bare Rh(111), surface Rh atom (bonded to 9 Rh, and to Al of the adsorbate; level with the adsorbate-free surface's top heavy atom) beside reacted AlCl3 (split into AlCl2 (on Rh) and Cl (on Rh)), coverage 1.01 per nm² by r2SCAN on r2SCAN+rVV10 geometries (remark: other products may be lower) => Bader atomic charge q(Rh) in the electronic ground state -0.54 e, Bader charge on Rh in the core-hole state, including the charge of the hole -0.57 e